Simulation summary

LDA gives InGaAl6N8 (space group Pm) a theoretical band gap of 2.57 eV.

PET-OMat-S (machine-learned potential) gives AuInSn2 (space group P-3m1) a volume of 28.5 Å³ per atom.